Computed values

With r2SCAN, we obtain for Al$_2$BAs$_3$ [P3m1] (pressure: 1.5 GPa) (remark: without LO-TO splitting) a maximum zone-center phonon frequency (no LO-TO splitting) of 644 1/cm.